According to HSE06+BSE, K2HOCl in P21/m, No. 11 (uniaxial strain ε = -1% along [001]) has an E_b^exc of the direct-exciton ground state of 1.324 eV, an E_X (lowest bright state) of 4.208 eV and a n_BSE(589 nm) of 1.683.